Task: estimate the DFT (r2SCAN) result for the (100) face of AsNaTe2 in I4_1md, #109 (remark: may be polar).
Answer: surface energy σ 0.32 J m-2

Task: estimate the r²SCAN+D4 result for the (20-21) surface of TiSe in P-6m2.
Answer: surface energy σ 1.50 J m-2